Calculated properties

Crystal	Space group	Case	Theory	Remark	Result
host Si-O bond close to the interface of an amorphous Y2O3 film on amorphous SiO2	-	0.7 Å into the amorphous SiO2 from interface 1, total charge 0, reaction: Si-O + H2 → Si-H + H-O	HISS	one path at one site in one model; may include a change elsewhere in the stack; not checked against measurements	forward reaction barrier 1.47 eV; ETS − EFS 1.62 eV; ΔE_rxn -0.15 eV
cubic Y2O3	Ia-3	substitutional Ni impurity at the Y site (Ni_{Y}), Y site with 6 O ligands, mean bond length 2.28 Å, net spin moment 0 μB when the charge is +1 and 1 μB when it is 0	DD-r2SCAN	such values missed their lab check	Franck–Condon relaxation energy in charge state +1 after a vertical transition from charge state 0 0.97 eV; Huang–Rhys factor for lattice relaxation after the charge-state change 0 → +1, evaluated in charge state +1 24; effective vibrational energy ħΩ of the charge +1 state along the +1/0 configuration coordinate 34 meV; Franck–Condon relaxation energy in charge state 0 after a vertical transition from charge state +1 1.14 eV; Huang–Rhys factor for lattice relaxation after the charge-state change +1 → 0, evaluated in charge state 0 31; effective vibrational energy ħΩ of the charge 0 state along the +1/0 configuration coordinate 32 meV
4H-SiC:Cd (P63mc, [Cd] = 1.3×10²¹ cm⁻³, 2.78% of Si sites)	-	ordered neutral h-site dopants, 4 C neighbors, undoped-host lattice (r2SCAN), site sym. 3m, w/o SOC	LAK on r2SCAN geometries	not checked against measurements; another form is close in energy, and other methods may prefer it; the valence band edge is ill-defined	computed mean energy of the third-lowest minority-spin impurity band in the gap (above the valence band edge) 0.940 eV; computed bottom of the third-lowest minority-spin impurity band in the gap (above the valence band edge) 0.72 eV; computed top of the third-lowest minority-spin impurity band in the gap (above the valence band edge) 1.12 eV; filling of the third-lowest minority-spin impurity band in the gap 0.0 %; share on Cd of the third-lowest minority-spin impurity band in the gap 19 %; share on Cd's neighbors of the third-lowest minority-spin impurity band in the gap 42 %
dissociation of adsorbed CF into C and F adatoms on Ru(0001) with 5.9 preadsorbed N atoms per nm²	-	lateral cell area: 1.02 nm²	harmonic transition-state theory on rev-vdW-DF2	this method missed its lab check on clean surfaces' barriers	log10(k1/s⁻¹), forward step, T = 200 °C -3.4; log10(k1/s⁻¹), forward step, T = 300 °C -0.6; log10(k1/s⁻¹), forward step, T = 400 °C 1.4; log10 of the backward rate constant in site⁻¹ s⁻¹ at 300 °C and unit coverages 3.1
amorphous SiO2 with a surface OH density of 4.1 nm⁻²	-	Sn atom (in C6H18N3Sn; bonded to 3 N, and to O of the surface) of the adsorbed product of the step O-H* + Sn(NMe2)4 → O-Sn(NMe2)3* + HNMe2, adsorbate coverage of 0.69 per nm²	HSE06 ΔSCF on r2SCAN+rVV10 geometries	its lab check passed, but had no case like this; one small patch, and a learned potential made the glass; the surface is metastable, as it has a lower form; its calibration, in a metal, may not carry over; the product may have lower forms	Sn 3d5/2 core-level binding energy (CLBE, from the surface's pre-adsorption vacuum level, aligned to one measured peak) 492.75 eV
gaseous Cu(NMe2)2	-	name: bis(dimethylamido)copper	G0W0@ωB97X-D3(BJ)//ωB97X-D3(BJ)	not checked against measurements	EB of occupied level 1 (numbered from the HOMO, degenerate levels grouped) 7.0 eV; EB of occupied level 2 (numbered from the HOMO, degenerate levels grouped) 7.5 eV; EB of occupied level 3 (numbered from the HOMO, degenerate levels grouped) 8.5 eV; EB of occupied level 4 (numbered from the HOMO, degenerate levels grouped) 8.8 eV; EB of occupied level 5 (numbered from the HOMO, degenerate levels grouped) 9.0 eV; EB of occupied level 6 (numbered from the HOMO, degenerate levels grouped) 9.2 eV
amorphous indium zinc oxide with an atomic In:Zn ratio of 1:2	-	Zn atom (neighbours O at 1.94, 1.97 and 2.02 Å; H at 1.68 Å; nearest metal Zn at 2.94 Å; 1.68 Å from the defect) at an O vacancy holding one H (charge +1; as H on metal; the missing O was bonded to 2 In and 2 Zn; nearest metals Zn at 1.9 Å, In at 2.3 Å, Zn at 2.6 Å, In at 2.7 Å and Zn at 3.1 Å)	LAK ΔSCF on r2SCAN geometries	not checked against measurements; a learned potential made the glass; without the cell's charged background, about 0.2 eV higher per unit of positive charge	Zn 2p XPS binding energy shift vs. the mean over Zn atoms in the defect-free film 0.46 eV
HfCpCl3 adsorbed on Hf/N-terminated HfN(100)	-	-	RPBE//rev-vdW-DF2	the same calculation in rev-vdW-DF2 missed its lab check on binding energies	adsorption free energy in the harmonic approximation at 200 °C and 10 Pa 0.08 eV; adsorption free energy in the harmonic approximation at 300 °C and 10 Pa 0.39 eV; adsorption free energy in the harmonic approximation at 400 °C and 10 Pa 0.69 eV